DFT results

| crystal | system | method | remark | result |
|---|---|---|---|---|
| isolated neutral Si–Mn atom pair | state: lowest found, energy reference: free atoms | scalar-relativistic r2SCAN | not checked against measurements | interatomic potential energy U(r) at r = 1.6 Å 2.417 eV; interatomic potential energy U(r) at r = 1.8 Å -0.655 eV; interatomic potential energy U(r) at r = 2 Å -1.979 eV |
| isolated neutral He–Ge atom pair | state: lowest found, energy reference: free atoms | scalar-relativistic LDA | not checked against measurements | interatomic potential energy U(r) at r = 0.7 Å 53.16 eV; interatomic potential energy U(r) at r = 0.8 Å 32.04 eV; interatomic potential energy U(r) at r = 0.9 Å 19.45 eV; interatomic potential energy U(r) at r = 1 Å 11.91 eV; interatomic potential energy U(r) at r = 1.1 Å 7.363 eV; interatomic potential energy U(r) at r = 1.2 Å 4.585 eV |
| isolated neutral Kr–Tl atom pair | state: lowest found, energy reference: free atoms | scalar-relativistic r2SCAN | not checked against measurements; lacks spin-orbit coupling, which matters here | interatomic potential energy U(r) at r = 1.8 Å 12.79 eV; interatomic potential energy U(r) at r = 2 Å 6.486 eV; interatomic potential energy U(r) at r = 2.2 Å 3.281 eV; interatomic potential energy U(r) at r = 2.4 Å 1.624 eV; interatomic potential energy U(r) at r = 2.6 Å 0.768 eV; interatomic potential energy U(r) at r = 2.8 Å 0.332 eV |
| isolated neutral Cr–Y atom pair | state: lowest found, energy reference: free atoms | scalar-relativistic MP2 | not checked against measurements | interatomic potential energy U(r) at r = 0.8 Å 303.1 eV; interatomic potential energy U(r) at r = 0.9 Å 178.3 eV; interatomic potential energy U(r) at r = 1 Å 108.0 eV; interatomic potential energy U(r) at r = 1.1 Å 65.00 eV; interatomic potential energy U(r) at r = 1.2 Å 38.36 eV; interatomic potential energy U(r) at r = 1.4 Å 11.44 eV |
| isolated neutral Ge–Rh atom pair | state: lowest found, energy reference: free atoms | scalar-relativistic ωB97M-V | not checked against measurements | interatomic potential energy U(r) at r = 0.3 Å 8996.9 eV; interatomic potential energy U(r) at r = 0.35 Å 6010.2 eV; interatomic potential energy U(r) at r = 0.4 Å 4183.2 eV; interatomic potential energy U(r) at r = 0.45 Å 3026.2 eV; interatomic potential energy U(r) at r = 0.5 Å 2171.8 eV; interatomic potential energy U(r) at r = 0.6 Å 1143.2 eV |
| isolated neutral Al–Ge atom pair | state: lowest found, energy reference: free atoms | scalar-relativistic Hartree-Fock | not checked against measurements | interatomic potential energy U(r) at r = 0.2 Å 7960.4 eV; interatomic potential energy U(r) at r = 0.25 Å 5001.2 eV; interatomic potential energy U(r) at r = 0.3 Å 3275.0 eV; interatomic potential energy U(r) at r = 0.35 Å 2215.7 eV; interatomic potential energy U(r) at r = 0.4 Å 1545.9 eV; interatomic potential energy U(r) at r = 0.45 Å 1115.9 eV |
| an isolated pair of neutral O and Pb atoms | lowest electronic state found, relative to the separate atoms | scalar-relativistic MP2 | not checked against measurements; lacks spin-orbit coupling, which matters here | interatomic potential energy U(r) at r = 0.9 Å 126.7 eV; interatomic potential energy U(r) at r = 1 Å 79.01 eV; interatomic potential energy U(r) at r = 1.1 Å 47.87 eV; interatomic potential energy U(r) at r = 1.2 Å 27.09 eV; interatomic potential energy U(r) at r = 1.3 Å 13.75 eV; interatomic potential energy U(r) at r = 1.4 Å 5.340 eV |
| an isolated pair of neutral Pd and Au atoms | lowest electronic state found, relative to the separate atoms | scalar-relativistic ωB97M-V | not checked against measurements | interatomic potential energy U(r) at r = 0.4 Å 8109.9 eV; interatomic potential energy U(r) at r = 0.45 Å 5635.8 eV; interatomic potential energy U(r) at r = 0.5 Å 4032.6 eV; interatomic potential energy U(r) at r = 0.6 Å 2216.3 eV; interatomic potential energy U(r) at r = 0.7 Å 1275.0 eV; interatomic potential energy U(r) at r = 0.8 Å 746.1 eV |
| an isolated pair of neutral Li and Sr atoms | lowest electronic state found, relative to the separate atoms | scalar-relativistic ωB97M-V | not checked against measurements | interatomic potential energy U(r) at r = 0.1 Å 7940.7 eV; interatomic potential energy U(r) at r = 0.125 Å 5504.6 eV; interatomic potential energy U(r) at r = 0.15 Å 3985.4 eV; interatomic potential energy U(r) at r = 0.2 Å 2299.4 eV; interatomic potential energy U(r) at r = 0.25 Å 1471.9 eV; interatomic potential energy U(r) at r = 0.3 Å 1017.5 eV |
| an isolated pair of neutral Ne and Al atoms | lowest electronic state found, relative to the separate atoms | scalar-relativistic Hartree-Fock | not checked against measurements | interatomic potential energy U(r) at r = 2.6 Å 0.224 eV; interatomic potential energy U(r) at r = 2.8 Å 0.132 eV; interatomic potential energy U(r) at r = 3 Å 0.076 eV |
| an isolated pair of neutral Nb and In atoms | lowest electronic state found, relative to the separate atoms | scalar-relativistic LDA | not checked against measurements | interatomic potential energy U(r) at r = 2.4 Å -2.045 eV |
| isolated neutral O–Cu atom pair | state: lowest found, energy reference: free atoms | scalar-relativistic LDA | not checked against measurements | interatomic potential energy U(r) at r = 0.125 Å 11075.6 eV; interatomic potential energy U(r) at r = 0.15 Å 7980.2 eV; interatomic potential energy U(r) at r = 0.2 Å 4514.2 eV; interatomic potential energy U(r) at r = 0.25 Å 2804.1 eV; interatomic potential energy U(r) at r = 0.3 Å 1875.4 eV; interatomic potential energy U(r) at r = 0.35 Å 1304.6 eV |
| isolated neutral Ar–Y atom pair | state: lowest found, energy reference: free atoms | scalar-relativistic r2SCAN | not checked against measurements | interatomic potential energy U(r) at r = 2 Å 3.751 eV; interatomic potential energy U(r) at r = 2.2 Å 1.853 eV; interatomic potential energy U(r) at r = 2.4 Å 0.912 eV; interatomic potential energy U(r) at r = 2.6 Å 0.473 eV; interatomic potential energy U(r) at r = 2.8 Å 0.265 eV; interatomic potential energy U(r) at r = 3 Å 0.158 eV |
| an isolated pair of neutral H and F atoms | lowest electronic state found, relative to the separate atoms | scalar-relativistic r2SCAN | not checked against measurements | interatomic potential energy U(r) at r = 0.05 Å 1930.3 eV; interatomic potential energy U(r) at r = 0.07 Å 1246.0 eV; interatomic potential energy U(r) at r = 0.1 Å 759.4 eV; interatomic potential energy U(r) at r = 0.125 Å 544.2 eV; interatomic potential energy U(r) at r = 0.15 Å 406.1 eV; interatomic potential energy U(r) at r = 0.2 Å 241.6 eV |
| isolated neutral Rb–Xe atom pair | state: lowest found, energy reference: free atoms | scalar-relativistic MP2 | not checked against measurements | interatomic potential energy U(r) at r = 1.5 Å 52.47 eV; interatomic potential energy U(r) at r = 1.6 Å 39.11 eV; interatomic potential energy U(r) at r = 1.8 Å 21.93 eV; interatomic potential energy U(r) at r = 2 Å 12.25 eV; interatomic potential energy U(r) at r = 2.2 Å 6.772 eV; interatomic potential energy U(r) at r = 2.4 Å 3.693 eV |
| an isolated pair of neutral Sc and Rh atoms | lowest electronic state found, relative to the separate atoms | scalar-relativistic r2SCAN | not checked against measurements | interatomic potential energy U(r) at r = 1.2 Å 34.52 eV; interatomic potential energy U(r) at r = 1.3 Å 18.18 eV; interatomic potential energy U(r) at r = 1.4 Å 8.038 eV; interatomic potential energy U(r) at r = 1.5 Å 1.888 eV; interatomic potential energy U(r) at r = 1.6 Å -1.704 eV; interatomic potential energy U(r) at r = 1.8 Å -4.681 eV |
| an isolated pair of neutral F and V atoms | lowest electronic state found, relative to the separate atoms | scalar-relativistic r2SCAN | not checked against measurements; r2SCAN's free V atom has a configuration that isn't the lowest in CCSD(T) | interatomic potential energy U(r) at r = 1.3 Å 0.943 eV; interatomic potential energy U(r) at r = 1.4 Å -2.378 eV; interatomic potential energy U(r) at r = 1.5 Å -4.291 eV |
| isolated neutral Rb–Rh atom pair | state: lowest found, energy reference: free atoms | scalar-relativistic Hartree-Fock | not checked against measurements | interatomic potential energy U(r) at r = 0.7 Å 823.1 eV; interatomic potential energy U(r) at r = 0.8 Å 509.8 eV; interatomic potential energy U(r) at r = 0.9 Å 313.5 eV; interatomic potential energy U(r) at r = 1 Å 193.1 eV; interatomic potential energy U(r) at r = 1.1 Å 121.0 eV; interatomic potential energy U(r) at r = 1.2 Å 77.23 eV |
| isolated neutral Ne–Ti atom pair | state: lowest found, energy reference: free atoms | scalar-relativistic CCSD(T) | not checked against measurements | interatomic potential energy U(r) at r = 0.4 Å 985.0 eV; interatomic potential energy U(r) at r = 0.45 Å 714.4 eV; interatomic potential energy U(r) at r = 0.5 Å 516.5 eV; interatomic potential energy U(r) at r = 0.6 Å 282.1 eV; interatomic potential energy U(r) at r = 0.7 Å 165.7 eV; interatomic potential energy U(r) at r = 0.8 Å 104.5 eV |
| isolated neutral Br–Ir atom pair | state: lowest found, energy reference: free atoms | scalar-relativistic Hartree-Fock | not checked against measurements | interatomic potential energy U(r) at r = 0.8 Å 566.6 eV; interatomic potential energy U(r) at r = 0.9 Å 351.3 eV; interatomic potential energy U(r) at r = 1 Å 220.7 eV |
| an isolated pair of neutral S and Xe atoms | lowest electronic state found, relative to the separate atoms | scalar-relativistic PBE0 | not checked against measurements | interatomic potential energy U(r) at r = 1.2 Å 77.85 eV; interatomic potential energy U(r) at r = 1.3 Å 52.47 eV; interatomic potential energy U(r) at r = 1.4 Å 34.79 eV; interatomic potential energy U(r) at r = 1.5 Å 22.73 eV; interatomic potential energy U(r) at r = 1.6 Å 14.62 eV; interatomic potential energy U(r) at r = 1.8 Å 5.733 eV |
| isolated neutral Be–Mo atom pair | state: lowest found, energy reference: free atoms | scalar-relativistic MP2 | not checked against measurements | interatomic potential energy U(r) at r = 0.8 Å 83.69 eV; interatomic potential energy U(r) at r = 0.9 Å 51.53 eV; interatomic potential energy U(r) at r = 1 Å 31.95 eV; interatomic potential energy U(r) at r = 1.1 Å 20.30 eV; interatomic potential energy U(r) at r = 1.2 Å 13.46 eV; interatomic potential energy U(r) at r = 1.3 Å 9.385 eV |
| isolated neutral Li–Rh atom pair | state: lowest found, energy reference: free atoms | scalar-relativistic ωB97M-V | not checked against measurements | interatomic potential energy U(r) at r = 0.8 Å 59.07 eV; interatomic potential energy U(r) at r = 0.9 Å 35.32 eV; interatomic potential energy U(r) at r = 1 Å 20.88 eV; interatomic potential energy U(r) at r = 1.1 Å 12.22 eV; interatomic potential energy U(r) at r = 1.2 Å 7.088 eV; interatomic potential energy U(r) at r = 1.3 Å 4.064 eV |
| isolated neutral Li–Si atom pair | state: lowest found, energy reference: free atoms | scalar-relativistic LDA | not checked against measurements | interatomic potential energy U(r) at r = 0.6 Å 89.27 eV; interatomic potential energy U(r) at r = 0.7 Å 53.66 eV; interatomic potential energy U(r) at r = 0.8 Å 33.72 eV; interatomic potential energy U(r) at r = 0.9 Å 22.19 eV; interatomic potential energy U(r) at r = 1 Å 15.19 eV; interatomic potential energy U(r) at r = 1.1 Å 10.68 eV |